crystal  case  functional  mean Born dynamical charge of Eu [e]  mean Born dynamical charge of Hf [e]  mean Born dynamical charge of O [e]
Eu-doped monoclinic HfO2 (P21/c) with Eu on 18.8% of cation sites and charge-compensating vacancies on 4.69% of O sites  fully relaxed Hf26Eu6O61 supercell, one special quasi-random structure  r2SCAN+rVV10  3.96  5.05  -2.54